Relaxed structures from a DFT study of Cu on In's site at the P core of the perfect 60° dislocation in InP (F-43m)

They can include metastable forms and reference structures, such as a clean host or a free molecule. Learned potentials proposed many of the starting structures, and made any amorphous part.

The defect in the dipole's cell (CuIn287P288), relaxed in r2SCAN:
576
Lattice="19.6787 -20.5315 -0.9592 23.5939 20.5315 0.4259 0 0 16.707" pbc="T T T"
P 25.757 -0.474 -0.328
In 19.047 -2.971 -0.058
P 16.704 -3.863 0.041
P 23.933 -3.85 -0.05
In 26.343 -2.993 -0.045
P 21.714 -7.258 0.123
P 29.093 -7.19 0.148
In 24.119 -6.41 0.098
P 31.579 -3.569 0.1
In 12.081 -3.003 0.063
P 21.521 -17.536 0.206
In 23.977 -16.655 0.207
P 24.143 -14.09 0.225
In 26.59 -13.256 0.244
P 26.647 -10.67 0.201
In 21.783 -9.818 0.199
In 29.083 -9.804 0.231
In 16.912 -6.395 0.194
In 31.521 -6.226 0.2
In 16.815 -16.691 0.264
P 16.959 -14.138 0.328
In 19.352 -13.244 0.257
P 19.384 -10.688 0.252
In 14.64 -9.876 0.391
P 14.578 -7.352 0.404
In 34.208 -2.896 0.41
P 12.254 -10.721 0.529
In 9.858 -6.537 0.608
P 42.151 -0.472 0.58
In 37.482 0.431 0.613
P 7.445 -7.297 0.742
P 9.848 -4.018 0.728
P 35.008 -0.418 0.692
P 38.008 2.952 0.764
In 5.377 -2.928 0.911
In 33.451 4.061 0.938
In 35.863 7.295 0.884
P 33.445 6.566 0.996
P 6.153 -0.45 1.089
In 8.706 0.416 1.139
In 1.328 0.463 1.108
P 31.093 3.18 1.068
In 31.035 10.709 1.094
P 9.254 2.926 1.192
In 28.668 7.36 1.172
P 28.637 9.888 1.199
In 11.871 3.633 1.278
P 11.783 6.272 1.281
P 26.32 6.426 1.304
In 14.2 7.212 1.329
P 14.214 9.829 1.268
P 21.487 9.805 1.343
In 16.65 10.67 1.33
In 23.883 10.686 1.304
P 23.956 13.245 1.339
P 16.731 13.255 1.33
In 26.35 14.15 1.287
P 14.763 -0.507 1.355
In 26.448 3.879 1.361
P 19.111 6.377 1.391
In 21.512 7.241 1.374
In 19.177 14.089 1.366
P 19.409 16.652 1.432
P 26.561 16.702 1.38
In 21.867 17.54 1.433
P 16.841 2.948 1.462
P 24.109 2.959 1.478
In 19.244 3.806 1.486
In 17.14 0.382 1.613
P 22.163 -0.463 1.747
P 29.319 -0.421 1.726
In 24.524 0.426 1.728
P 20.278 -3.849 2.049
In 22.659 -2.99 2.013
In 31.422 0.855 2.024
P 27.68 -3.806 2.08
In 15.452 -2.906 2.066
In 30.12 -2.897 2.126
P 25.377 -7.248 2.2
In 20.489 -6.397 2.204
In 27.799 -6.384 2.22
P 17.946 -17.579 2.342
In 20.363 -16.663 2.301
P 20.531 -14.105 2.34
In 22.949 -13.235 2.316
P 22.997 -10.67 2.29
P 30.282 -10.723 2.334
In 18.197 -9.816 2.342
In 25.42 -9.823 2.284
P 18.111 -7.271 2.281
P 32.734 -7.162 2.312
P 13.144 -3.863 2.302
In 15.815 -13.25 2.427
In 13.344 -6.395 2.434
P 15.823 -10.715 2.464
In 35.207 -6.392 2.456
P 35.398 -3.812 2.506
In 11.053 -9.879 2.616
In 37.918 -2.997 2.566
P 11.015 -7.365 2.681
P 38.578 -0.49 2.694
In 41.033 0.423 2.677
In 34.05 0.677 2.819
In 6.298 -6.437 2.852
In 8.804 -3.15 2.886
In 36.953 3.916 2.865
P 6.404 -3.9 2.973
P 34.561 3.159 3.004
P 37.018 6.442 2.956
In 32.264 7.383 3.097
P 2.508 -0.435 3.167
In 4.998 0.451 3.188
P 5.5 2.988 3.242
In 29.918 4.05 3.168
P 29.875 6.56 3.246
P 32.227 9.898 3.166
P 9.582 -0.718 3.267
In 8.012 3.788 3.282
P 8.116 6.375 3.292
In 13.01 10.743 3.341
In 27.451 10.726 3.299
P 13.151 2.849 3.434
P 15.457 6.374 3.441
In 10.58 7.187 3.356
In 25.113 7.277 3.395
P 17.867 9.81 3.424
P 25.074 9.828 3.384
In 20.286 10.663 3.432
P 27.494 13.265 3.359
In 22.787 14.109 3.436
In 13.629 0.27 3.468
P 27.648 3.012 3.455
In 15.562 3.784 3.525
P 22.735 6.391 3.464
In 17.877 7.231 3.47
P 20.371 13.23 3.45
P 23.026 16.666 3.51
In 25.449 17.589 3.481
P 20.509 2.963 3.593
In 22.888 3.834 3.552
P 18.496 -0.454 3.753
In 20.877 0.416 3.782
In 28.074 0.499 3.776
P 25.758 -0.471 3.851
P 23.932 -3.847 4.126
In 19.014 -2.966 4.098
In 26.343 -2.99 4.132
P 16.664 -3.862 4.167
P 21.714 -7.256 4.298
P 29.094 -7.194 4.326
In 24.119 -6.407 4.274
P 31.578 -3.57 4.276
P 21.533 -17.54 4.379
In 16.814 -16.691 4.437
In 23.993 -16.672 4.376
P 24.15 -14.103 4.4
In 26.598 -13.274 4.42
In 19.351 -13.239 4.43
P 19.385 -10.684 4.425
P 26.651 -10.683 4.378
In 21.783 -9.814 4.373
In 29.084 -9.81 4.411
In 16.895 -6.396 4.355
In 31.52 -6.229 4.377
P 11.468 -0.632 4.427
P 16.961 -14.14 4.501
In 14.618 -9.825 4.533
P 14.532 -7.29 4.508
In 12.09 -3.095 4.514
In 34.205 -2.896 4.585
P 12.242 -10.697 4.689
P 42.18 -0.474 4.748
In 9.827 -6.597 4.798
In 37.475 0.431 4.785
P 7.416 -7.326 4.927
P 35.003 -0.418 4.866
P 38.007 2.951 4.939
P 9.821 -4.107 4.952
In 5.382 -2.937 5.088
In 33.452 4.068 5.112
In 35.86 7.316 5.052
P 31.095 3.183 5.243
P 33.446 6.575 5.169
P 6.095 -0.458 5.301
In 8.63 0.395 5.348
In 1.373 0.454 5.265
In 28.661 7.351 5.348
In 31.021 10.688 5.272
P 9.24 2.905 5.386
P 14.213 9.827 5.446
P 28.624 9.876 5.376
In 11.826 3.612 5.495
In 26.443 3.874 5.537
P 11.784 6.256 5.461
P 26.312 6.42 5.48
In 14.199 7.21 5.513
P 21.492 9.81 5.519
In 16.65 10.67 5.507
In 23.889 10.689 5.48
P 23.961 13.246 5.515
P 16.732 13.255 5.507
In 19.18 14.09 5.542
In 26.355 14.149 5.462
P 16.86 2.957 5.648
P 19.118 6.389 5.569
In 21.521 7.247 5.55
P 19.416 16.653 5.607
P 26.566 16.699 5.556
In 21.878 17.542 5.607
P 14.925 -0.54 5.724
P 24.103 2.956 5.654
In 19.264 3.823 5.666
In 17.272 0.405 5.833
P 22.136 -0.463 5.913
P 29.322 -0.42 5.901
In 24.505 0.422 5.898
P 20.261 -3.847 6.205
In 22.646 -2.988 6.18
In 31.423 0.86 6.204
P 27.682 -3.805 6.255
In 15.512 -3.002 6.272
In 30.122 -2.896 6.303
P 18.099 -7.268 6.445
P 25.378 -7.247 6.373
In 20.48 -6.396 6.373
In 27.8 -6.384 6.396
P 17.946 -17.581 6.512
In 20.363 -16.662 6.467
P 20.53 -14.104 6.51
In 22.947 -13.233 6.481
P 22.997 -10.669 6.461
P 30.283 -10.736 6.514
In 18.19 -9.815 6.511
In 25.419 -9.821 6.454
P 32.733 -7.166 6.489
In 15.81 -13.238 6.589
P 15.809 -10.699 6.604
In 13.368 -6.497 6.635
In 35.205 -6.394 6.632
P 13.228 -3.98 6.598
P 35.395 -3.814 6.68
In 37.913 -2.998 6.736
In 11.05 -9.904 6.8
In 41.029 0.422 6.831
P 11.013 -7.395 6.869
P 38.575 -0.492 6.862
In 6.29 -6.444 7.037
In 34.053 0.679 6.996
In 36.954 3.92 7.037
In 8.786 -3.167 7.079
P 37.016 6.448 7.122
P 6.386 -3.909 7.165
P 34.562 3.161 7.176
In 29.915 4.045 7.344
In 32.261 7.372 7.274
P 32.221 9.885 7.343
P 2.494 -0.435 7.361
In 4.981 0.448 7.397
P 5.496 2.984 7.429
P 29.87 6.554 7.422
P 9.544 -0.731 7.508
In 8.01 3.771 7.479
P 8.117 6.361 7.479
In 10.582 7.171 7.542
In 13.008 10.739 7.521
In 27.448 10.721 7.478
P 27.487 13.26 7.54
P 13.149 2.843 7.626
P 27.645 3.008 7.63
P 15.456 6.369 7.621
P 22.734 6.391 7.643
In 17.878 7.23 7.65
In 25.112 7.275 7.573
P 17.866 9.808 7.602
P 25.071 9.826 7.562
In 20.286 10.662 7.609
P 20.371 13.229 7.627
In 22.788 14.108 7.612
In 13.593 0.274 7.717
In 15.567 3.781 7.71
In 22.89 3.835 7.732
P 23.029 16.665 7.687
In 25.455 17.586 7.66
P 20.511 2.963 7.775
In 28.069 0.495 7.948
P 18.522 -0.457 7.98
P 25.751 -0.473 8.02
In 20.9 0.419 7.981
P 23.927 -3.848 8.292
In 19.051 -2.975 8.285
In 26.339 -2.992 8.303
In 24.115 -6.409 8.445
P 16.708 -3.879 8.383
In 23.975 -16.649 8.545
In 21.78 -9.817 8.545
P 21.709 -7.257 8.467
P 29.094 -7.195 8.501
In 16.913 -6.418 8.544
P 31.579 -3.571 8.453
P 21.52 -17.535 8.551
In 16.815 -16.691 8.606
P 24.141 -14.086 8.572
In 26.589 -13.257 8.589
In 19.35 -13.243 8.602
P 19.38 -10.686 8.595
P 26.647 -10.672 8.551
In 29.085 -9.811 8.587
In 31.521 -6.229 8.554
P 11.448 -0.673 8.626
P 16.957 -14.137 8.664
In 14.636 -9.881 8.714
P 14.567 -7.356 8.697
In 12.075 -3.13 8.711
In 34.208 -2.896 8.762
P 12.249 -10.722 8.866
P 42.138 -0.473 8.918
In 9.827 -6.617 8.982
P 35.01 -0.418 9.041
In 37.483 0.432 8.959
P 7.414 -7.339 9.106
P 9.807 -4.126 9.147
P 38.006 2.954 9.111
In 35.861 7.294 9.229
In 5.377 -2.934 9.278
In 33.451 4.058 9.288
P 33.444 6.563 9.345
In 1.309 0.467 9.423
P 31.093 3.175 9.417
In 31.019 10.676 9.449
P 6.102 -0.459 9.512
In 28.66 7.346 9.525
In 8.68 0.368 9.629
P 9.241 2.888 9.595
P 11.785 6.233 9.648
P 14.21 9.82 9.624
P 28.621 9.871 9.554
In 26.349 14.145 9.641
In 11.826 3.581 9.71
In 26.444 3.873 9.714
P 19.111 6.38 9.749
P 26.312 6.418 9.657
In 14.195 7.201 9.697
In 21.514 7.242 9.729
P 21.486 9.805 9.697
In 16.646 10.665 9.686
In 23.883 10.685 9.657
P 23.955 13.243 9.693
P 16.728 13.251 9.683
In 19.174 14.086 9.717
P 26.562 16.694 9.74
P 16.847 2.943 9.834
P 24.105 2.956 9.832
In 19.255 3.812 9.848
P 19.403 16.65 9.78
In 21.86 17.538 9.774
P 14.862 -0.546 9.994
In 17.237 0.387 10.038
P 22.156 -0.465 10.1
P 29.317 -0.423 10.074
In 24.52 0.423 10.078
P 20.287 -3.853 10.39
P 27.677 -3.806 10.429
In 22.666 -2.991 10.36
In 31.424 0.849 10.372
P 25.373 -7.245 10.547
In 15.532 -3.003 10.471
In 30.119 -2.898 10.477
In 20.359 -16.663 10.646
P 22.992 -10.667 10.638
In 25.414 -9.82 10.63
P 18.114 -7.281 10.631
In 20.492 -6.403 10.553
In 27.797 -6.384 10.569
P 17.941 -17.577 10.69
P 20.526 -14.104 10.688
In 22.943 -13.232 10.663
P 30.282 -10.736 10.689
In 18.198 -9.828 10.691
P 32.733 -7.167 10.666
P 13.267 -4.05 10.738
In 15.816 -13.262 10.769
P 15.823 -10.729 10.789
In 13.383 -6.567 10.803
In 35.205 -6.395 10.81
P 35.396 -3.814 10.858
In 37.914 -2.998 10.916
In 11.053 -9.937 10.975
P 11.017 -7.43 11.042
P 38.573 -0.491 11.043
In 41.027 0.425 11.021
In 6.289 -6.454 11.213
In 34.053 0.675 11.17
In 36.953 3.912 11.215
P 6.396 -3.917 11.345
In 8.807 -3.206 11.298
P 37.016 6.439 11.304
P 34.56 3.157 11.355
P 2.41 -0.431 11.515
In 4.851 0.488 11.503
In 29.916 4.036 11.52
In 32.26 7.358 11.451
P 32.22 9.869 11.518
P 5.472 3.001 11.592
P 8.106 6.39 11.646
P 29.868 6.544 11.598
In 7.987 3.812 11.652
In 10.581 7.168 11.721
In 25.11 7.273 11.75
P 25.067 9.824 11.739
In 13.007 10.737 11.698
In 27.444 10.718 11.655
P 27.483 13.257 11.717
P 27.645 3.004 11.807
P 15.445 6.356 11.803
P 22.732 6.389 11.82
In 17.868 7.22 11.829
P 17.859 9.8 11.779
In 20.278 10.656 11.786
P 20.361 13.223 11.803
In 22.776 14.103 11.787
In 25.413 17.583 11.82
P 9.582 -0.786 11.88
P 13.131 2.803 11.854
In 15.555 3.768 11.905
In 22.889 3.834 11.909
P 22.999 16.661 11.858
P 20.51 2.963 11.955
In 28.074 0.493 12.127
P 18.531 -0.46 12.16
P 25.757 -0.475 12.201
In 13.764 0.292 12.153
In 20.904 0.42 12.156
P 23.932 -3.85 12.478
In 19.068 -2.974 12.462
In 26.343 -2.994 12.484
In 24.118 -6.41 12.626
P 16.732 -3.886 12.561
P 31.577 -3.57 12.628
P 21.516 -17.535 12.732
In 23.972 -16.657 12.728
P 26.645 -10.668 12.728
In 21.781 -9.818 12.727
P 21.713 -7.259 12.651
P 29.092 -7.191 12.675
In 16.92 -6.424 12.725
In 31.52 -6.227 12.729
In 16.815 -16.692 12.791
P 24.14 -14.09 12.752
In 26.586 -13.254 12.771
In 19.35 -13.245 12.784
P 19.382 -10.688 12.781
In 29.082 -9.805 12.758
P 16.957 -14.139 12.855
In 14.644 -9.905 12.892
P 14.583 -7.384 12.876
In 12.14 -3.4 12.887
In 34.206 -2.896 12.939
P 11.553 -0.902 12.95
P 12.249 -10.726 13.053
P 42.147 -0.473 13.107
In 37.479 0.43 13.14
In 9.822 -6.692 13.16
P 35.005 -0.418 13.22
P 7.4 -7.366 13.28
P 9.811 -4.208 13.338
P 38.006 2.951 13.292
In 5.322 -2.943 13.419
In 35.861 7.29 13.41
In 33.451 4.057 13.467
P 33.443 6.562 13.525
P 5.902 -0.427 13.616
In 1.324 0.465 13.63
P 31.094 3.176 13.598
In 31.011 10.652 13.623
In 8.32 0.462 13.702
P 9.19 2.898 13.739
In 28.656 7.336 13.7
P 28.612 9.859 13.73
P 11.772 6.224 13.825
P 26.307 6.412 13.834
P 14.207 9.814 13.8
In 23.881 10.683 13.834
In 26.338 14.143 13.814
In 26.443 3.868 13.89
P 19.112 6.383 13.926
In 14.184 7.192 13.882
In 21.514 7.243 13.906
P 21.484 9.805 13.874
In 16.643 10.661 13.864
P 16.727 13.248 13.861
P 23.947 13.241 13.868
In 19.173 14.085 13.896
P 26.518 16.695 13.901
P 16.848 2.951 14.019
P 24.103 2.953 14.008
In 11.837 3.563 13.965
In 19.248 3.817 14.025
P 19.404 16.649 13.961
In 21.862 17.54 13.961
In 17.248 0.395 14.218
P 22.155 -0.466 14.278
P 29.321 -0.423 14.254
In 24.518 0.42 14.255
P 14.889 -0.476 14.355
In 22.661 -2.992 14.543
P 20.281 -3.852 14.579
P 27.68 -3.806 14.609
In 15.563 -2.937 14.621
In 31.424 0.853 14.558
P 25.376 -7.245 14.728
In 20.491 -6.4 14.734
In 27.799 -6.384 14.748
In 30.121 -2.898 14.656
In 20.36 -16.663 14.83
In 22.945 -13.234 14.842
P 22.995 -10.668 14.818
In 25.416 -9.819 14.811
P 18.112 -7.277 14.819
P 32.733 -7.162 14.842
P 17.942 -17.579 14.872
P 20.528 -14.105 14.868
P 30.28 -10.721 14.861
In 18.195 -9.824 14.875
P 13.372 -4.125 14.925
In 15.815 -13.251 14.956
P 15.817 -10.715 14.989
In 13.413 -6.627 15.002
In 35.205 -6.393 14.986
P 35.395 -3.813 15.035
In 37.914 -2.998 15.095
In 11.052 -9.935 15.165
P 11.028 -7.427 15.234
P 38.573 -0.491 15.223
In 41.026 0.424 15.203
P 11.533 -0.686 15.3
In 6.269 -6.475 15.381
In 8.686 -3.203 15.391
In 34.054 0.676 15.352
In 36.955 3.914 15.395
P 6.309 -3.94 15.49
P 34.561 3.158 15.534
P 37.018 6.44 15.485
In 32.259 7.363 15.631
P 9.381 -0.738 15.658
P 2.45 -0.431 15.721
In 29.915 4.041 15.699
P 32.219 9.875 15.699
In 4.909 0.479 15.769
P 5.476 3.002 15.78
In 7.988 3.808 15.819
P 8.107 6.391 15.826
P 29.868 6.549 15.776
In 27.44 10.709 15.832
In 10.577 7.19 15.884
In 25.11 7.27 15.927
P 25.064 9.82 15.916
In 13.009 10.743 15.871
P 27.467 13.246 15.89
P 13.125 2.615 16.014
P 27.645 3.006 15.985
P 15.439 6.328 15.974
P 22.733 6.389 15.996
In 17.854 7.209 16.004
P 17.858 9.793 15.956
In 20.277 10.654 15.963
P 20.364 13.223 15.981
In 22.779 14.105 15.967
P 23.012 16.663 16.042
In 25.432 17.585 16.017
Cu 13.62 0.339 16.075
P 20.513 2.963 16.127
In 15.463 3.71 16.068
In 22.89 3.834 16.085
P 18.543 -0.457 16.336
In 20.909 0.421 16.337
In 28.074 0.495 16.304
